Simulation summary

Within r2SCAN+rVV10, Fm-3m HfO2(110) on P2/c ZnWO4(110) is found to have an ideal work of separation of 3.08 J/m², a shortest film–substrate distance of 1.96 Å and an interface dipole (ID) of -2.26 eV.
Within r2SCAN+rVV10, Fm-3m KF(100) on Fd-3m La2Hf2O7(110) is found to have an ideal work of separation of 0.660 J/m², a shortest film–substrate distance of 2.17 Å and an interface dipole (ID) of -1.12 eV.
Within r2SCAN+rVV10, hexagonal Mg(0001)/cubic Pb(111) is found to have an ideal work of separation of 1.09 J/m², a shortest film–substrate distance of 3.08 Å and a ΔΦ (Mg relative to Pb) of 0.244 eV.
Within r2SCAN+rVV10, cubic FeCo(110)/orthorhombic LaGaO<sub>3</sub>(001), coincidence cell 2 (remark: this method failed a lab check: work of separation) is found to have an ideal work of separation of 1.77 J/m².
trigonal MgO<sub>2</sub>H<sub>2</sub>(0001)/monoclinic SnNb<sub>2</sub>O<sub>6</sub>(100) was studied in r2SCAN+rVV10, where its ideal work of separation equals 0.196 J/m², its shortest film–substrate distance equals 2.64 Å and its interface dipole (ID) equals -0.607 eV.
Fm-3m NiSi2(110) on P6/mmm YSi2(10-10) was studied in r2SCAN+rVV10, where its ideal work of separation equals 1.51 J/m², its shortest film–substrate distance equals 2.22 Å and its ΔΦ (NiSi<sub>2</sub> relative to YSi<sub>2</sub>) equals 0.0397 eV.
cubic ZnTe(110)/orthorhombic FeSe<sub>2</sub>(001), coincidence cell 4 was studied in r2SCAN+rVV10, where its ideal work of separation equals 0.483 J/m², its shortest film–substrate distance equals 2.39 Å and its interface dipole (ID) equals -0.237 eV.
monoclinic Y<sub>2</sub>GeO<sub>5</sub>(110)/cubic C(100) was studied in r2SCAN+rVV10, where its ideal work of separation equals 1.93 J/m², its shortest film–substrate distance equals 1.39 Å and its interface dipole (ID) equals -1.59 eV.
Within r2SCAN+rVV10, cubic NaBr(100)/orthorhombic CdP<sub>2</sub>(100) is found to have an ideal work of separation of 0.288 J/m², a shortest film–substrate distance of 2.90 Å and an interface dipole (ID) of -0.655 eV.
Within r2SCAN+rVV10, rhombohedral MgPdF<sub>6</sub>(01-12)/4H SiC(11-20) is found to have an ideal work of separation of 2.78 J/m², a shortest film–substrate distance of 1.59 Å and an interface dipole (ID) of 1.91 eV.
Within r2SCAN+rVV10, tetragonal HgCdTe<sub>2</sub>(100) [zincblende (110)]/orthorhombic GeAsSe(001) is found to have an ideal work of separation of 0.172 J/m², a shortest film–substrate distance of 3.50 Å and an interface dipole (ID) of -0.0225 eV.
cubic YNi<sub>2</sub>(100)/cubic SrO(100) was studied in r2SCAN+rVV10 (remark: this method failed a lab check: work of separation), where its ideal work of separation equals 1.35 J/m².